tetragonal MnCuAs (P4/nmm)
functional: r2SCAN
remark: without LO-TO splitting
highest phonon wavenumber at q = 0 (without LO–TO splitting): 231 cm⁻¹

monoclinic Ga4O7Sr (C2/c)
functional: r2SCAN
remark: without LO-TO splitting
highest phonon wavenumber at q = 0 (without LO–TO splitting): 828 cm⁻¹

CoF2 (Fm-3m)
functional: r2SCAN+U
remark: without LO-TO splitting
highest phonon wavenumber at q = 0 (without LO–TO splitting): 386 cm⁻¹

tetragonal Li4O5Ta (I4/m)
functional: r2SCAN
remark: has imaginary modes; without LO-TO splitting
highest phonon wavenumber at q = 0 (without LO–TO splitting): 721 cm⁻¹

monoclinic AgBaO3Y (P2_1/m)
functional: r2SCAN
remark: without LO-TO splitting
highest phonon wavenumber at q = 0 (without LO–TO splitting): 583 cm⁻¹

rhombohedral BaCa2O8V2 (R-3)
functional: r2SCAN
remark: without LO-TO splitting
highest phonon wavenumber at q = 0 (without LO–TO splitting): 870 cm⁻¹

Ba3GaS4Br (Pnma)
functional: r2SCAN+rVV10
remark: without LO-TO splitting
highest phonon wavenumber at q = 0 (without LO–TO splitting): 390 cm⁻¹

orthorhombic BKLi2O3 (Pnma)
functional: r2SCAN
remark: without LO-TO splitting
highest phonon wavenumber at q = 0 (without LO–TO splitting): 1333 cm⁻¹

Ag2HgGeTeS3 (Cm)
functional: r2SCAN+rVV10
remark: without LO-TO splitting
highest phonon wavenumber at q = 0 (without LO–TO splitting): 377 cm⁻¹

tetragonal Cu4Si6Zr3 (I4/mmm)
functional: r2SCAN
remark: without LO-TO splitting
highest phonon wavenumber at q = 0 (without LO–TO splitting): 509 cm⁻¹

rhombohedral GaMg2O6Sb (R3)
functional: r2SCAN
remark: without LO-TO splitting
highest phonon wavenumber at q = 0 (without LO–TO splitting): 718 cm⁻¹

tetragonal Ba4O10Zr3 (I4/mmm)
functional: r2SCAN
remark: without LO-TO splitting
highest phonon wavenumber at q = 0 (without LO–TO splitting): 697 cm⁻¹

orthorhombic Ba2Br2O (Ibam)
functional: r2SCAN+rVV10
remark: without LO-TO splitting
highest phonon wavenumber at q = 0 (without LO–TO splitting): 413 cm⁻¹

orthorhombic AuBaSSe2Y (Cmcm)
functional: r2SCAN+rVV10
remark: has imaginary modes; without LO-TO splitting
highest phonon wavenumber at q = 0 (without LO–TO splitting): 248 cm⁻¹

monoclinic Ba2Cu5S6Y (C2/m)
functional: r2SCAN
remark: without LO-TO splitting
highest phonon wavenumber at q = 0 (without LO–TO splitting): 380 cm⁻¹

monoclinic BaCrO6Se (C2)
functional: r2SCAN
remark: without LO-TO splitting
highest phonon wavenumber at q = 0 (without LO–TO splitting): 717 cm⁻¹

defect chalcopyrite mercury gallium selenide (I-4)
functional: r2SCAN+rVV10
remark: without LO-TO splitting
highest phonon wavenumber at q = 0 (without LO–TO splitting): 261 cm⁻¹

triclinic Lu4O12Zr3 (P1)
functional: r2SCAN
remark: without LO-TO splitting
highest phonon wavenumber at q = 0 (without LO–TO splitting): 720 cm⁻¹

monoclinic Ge2LaO7Sc (C2)
functional: r2SCAN
remark: without LO-TO splitting
highest phonon wavenumber at q = 0 (without LO–TO splitting): 845 cm⁻¹

trigonal Bi4CaMg5 (P-3m1)
functional: r2SCAN+rVV10
remark: without LO-TO splitting
highest phonon wavenumber at q = 0 (without LO–TO splitting): 242 cm⁻¹

orthorhombic BaFe3O12P3 (Imma)
functional: r2SCAN+U
remark: without LO-TO splitting
highest phonon wavenumber at q = 0 (without LO–TO splitting): 1098 cm⁻¹

monoclinic C5H6LiN3O3 (P2_1/c)
functional: r2SCAN+rVV10
remark: without LO-TO splitting
highest phonon wavenumber at q = 0 (without LO–TO splitting): 3755 cm⁻¹

monoclinic Al2O8PbSi2 (C2/c)
functional: r2SCAN
remark: without LO-TO splitting
highest phonon wavenumber at q = 0 (without LO–TO splitting): 1106 cm⁻¹

CaLa4Si3O13 (P63)
functional: r2SCAN
remark: without LO-TO splitting
highest phonon wavenumber at q = 0 (without LO–TO splitting): 1014 cm⁻¹